{"formula": "Sn5C4Ge", "sg": "R3m", "case": "at 20 GPa", "xc": "GGA-PBEsol", "D(E) averaged from about 0.2 eV below to about 0.2 eV above E_F [states/eV per atom]": 0.176}
{"formula": "TaVCo4", "sg": "F-43m", "xc": "GGA-PBEsol", "remark": "doubtful", "net spin moment [μ_B/atom]": 0.15}
{"formula": "TaWCo6", "sg": "P-6m2", "xc": "SCAN", "D(E) averaged from about 0.2 eV below to about 0.2 eV above E_F [states/eV per atom]": 0.853}
{"formula": "Sb3B5N8", "sg": "P3m1", "xc": "PBE+D3(BJ)", "atomic volume [Å^3/atom]": 11.7}
{"formula": "Ti2Ni2AlSb", "sg": "R3m", "xc": "GGA-PBEsol", "conduction-band effective mass [mₑ]": 0.84}
{"formula": "ZrPtSiP", "sg": "P4/nmm", "xc": "GGA-PBEsol", "D(E) averaged from about 0.2 eV below to about 0.2 eV above E_F [states/eV per atom]": 0.424}
{"formula": "CuVTiO4", "sg": "C2/m", "xc": "PBE+U", "largest local magnetic moment (spin contribution) [Bohr magnetons]": 1.880}
{"formula": "Hf3Mo2CrN6", "sg": "P3m1", "xc": "HSE", "remark": "not the ground state", "computed bandgap energy [eV]": 0.00}
{"formula": "Pt8Ga2Te", "sg": "P4/mmm", "xc": "GGA-PBEsol", "atomic volume [Å^3/atom]": 16.0}
{"formula": "Ga2Al2PAs3", "sg": "P-4m2", "case": "-0.5% biaxial strain in the (001) plane", "xc": "GGA-PBEsol", "remark": "doubtful", "conduction-band effective mass [mₑ]": 0.32}
{"formula": "Sr2BiNbO6", "sg": "I4/m", "case": "at 2.5 GPa", "xc": "DFT-LDA", "conduction-band effective mass [mₑ]": 0.55}
{"formula": "CoCuIn3", "sg": "P3m1", "case": "+2% biaxial strain in the (11-20) plane", "xc": "SCAN", "D(E) averaged from about 0.2 eV below to about 0.2 eV above E_F [states/eV per atom]": 0.377}
{"formula": "GeHfO4", "sg": "Cmmm", "xc": "HSE", "computed lowest direct bandgap [eV]": 3.127}
{"formula": "TaNbP2", "sg": "P-6m2", "xc": "r²SCAN", "D(E) averaged from about 0.2 eV below to about 0.2 eV above E_F [states/eV per atom]": 0.161, "avg. Fermi velocity v_F [10⁵ m/s]": 3.707}
{"formula": "NbCo2Mo", "sg": "P4mm", "xc": "PET-OMat-S (machine-learned potential)", "atomic volume [Å^3/atom]": 13.9}
{"formula": "Ba2AlTaO6", "sg": "P4/mmm", "case": "+5.4% shear strain between [100] and [001]", "xc": "GGA-PBE", "E_strained − E_unstrained [meV per atom]": 14.20, "shear stress τ [GPa]": 6.413}
{"formula": "Ga2AlAs3", "sg": "Imm2", "xc": "GGA-PBE", "atomic volume [Å^3/atom]": 23.6}
{"formula": "VZrTiS6", "case": "sheet", "xc": "GGA-PBE", "net spin moment [μ_B/atom]": 0.11}
{"formula": "MoMnN", "sg": "F222", "xc": "GGA-PBE", "atomic volume [Å^3/atom]": 11.1}
{"formula": "CuGaTe2", "sg": "R3m", "xc": "GGA-PBEsol", "D(E) averaged from about 0.2 eV below to about 0.2 eV above E_F [states/eV per atom]": 0.183, "avg. Fermi velocity v_F [10⁵ m/s]": 4.300}
{"formula": "MoIrSi", "sg": "F-43m", "xc": "GGA-PBE", "remark": "doubtful", "avg. Fermi velocity v_F [10⁵ m/s]": 3.452}
{"formula": "TiMoSi2", "sg": "Pmm2", "xc": "r²SCAN", "D(E) averaged from about 0.2 eV below to about 0.2 eV above E_F [states/eV per atom]": 0.426, "avg. Fermi velocity v_F [10⁵ m/s]": 5.638}
{"formula": "YFe4Co3O12", "sg": "Im-3", "xc": "PBE+U", "E_f [eV atom⁻¹]": -1.77}
{"formula": "Co2ZnO3", "sg": "C2/m", "case": "no spin", "xc": "WC", "D(E) averaged from about 0.4 eV below to about 0.4 eV above E_F [states/eV per atom]": 1.073}